Crystal; System; Method; a [Å]; c-axis length [Å]; Average distance from the impurity site to the 4 nearest atoms [Å]; Volumetric strain based on volume per atom [%]
scheelite-type CaMoO4; Al dopant on a Mo site (Al(Mo)), 12.5% Al substitution; HSE06; 5.233; 11.49; 1.769; -0.008